DFT results

We ran HSE06 on substitutional Mg on the W site (Mg_W) in 2H-WSe2 and found that its dNN(Mg–Se) at q = 0 is 2.59 Å, its Mg off-site displacement, q = 0 is 0.06 Å, its dNN(Mg–Se) at q = -1 is 2.60 Å and its Mg off-site displacement, q = -1 is 0.04 Å.
We ran HSE06 on the Mg interstitial (Mg_i) in ZnSe and found that its dNN(Mg–Se) at q = +2 is 2.49 Å.
When substitutional Mg on the As site (Mg_As) in alpha-As2Se3 (Wyckoff position 4e, coordinated by 3 Se at 2.42 Å on average) is calculated with r²SCAN+rVV10, the dNN(Mg–Se) at q = +3 is 2.59 Å, the Mg off-site displacement, q = +3 is 2.32 Å, the dNN(Mg–Se) at q = +1 is 2.58 Å, the Mg off-site displacement, q = +1 is 1.42 Å, the dNN(Mg–Se) at q = -1 is 2.53 Å and the Mg off-site displacement, q = -1 is 0.29 Å.